{"compound": "calcium cobalt oxide (Ca₆Co₅O₁₅)", "space_group": "C2, No. 5", "method": "r2SCAN+U shifted to the HSE06 gap", "calculated absorption onset relative to the band gap [eV]": 0.05, "optical absorption edge at 10 μm⁻¹ (direct transitions only) [eV]": 3.25, "α_direct at λ = 589 nm [per μm]": 0.00, "theoretical maximum power conversion efficiency of a 0.5 μm thick solar cell from direct absorption [%]": 9.5}
{"compound": "CoCuZnGa intermetallic", "space_group": "P4mm, No. 99", "method": "DFT (r2SCAN)", "Ga-site Vzz [×10²¹ V/m²]": 0.61, "Ga-site field-gradient asymmetry parameter": 0.78, "absolute value of eQV_zz/h at the gallium nucleus [MHz]": 2.52, "highest Ga NQR frequency [MHz]": 1.38}
{"compound": "Pd₂ZnAl₂ intermetallic", "space_group": "P3̄m1, No. 164", "method": "DFT (r2SCAN)", "remark": "metallic, and in good metals electrons carry most of the heat", "B/G ratio": 2.56, "longitudinal elastic wave velocity (vl) [km/s]": 5.44, "sound velocity vT (shear mode) [km/s]": 2.76, "average elastic wave velocity vm [km/s]": 3.09, "ΘD [K]": 366, "κL,min [W/(m K)]": 0.97}
{"compound": "PbSnS3", "space_group": "Pnma", "experimental value": "band gap 1.05 eV (orthorhombic)", "method": "hybrid DFT (HSE06)", "calculated electronic band gap [eV]": 1.60}